Calculated properties

r²SCAN predicts that the (010) surface of NaBi2NbO6 (P21/c) (12.1 Å film) has a γ_surf of 0.57 J/m².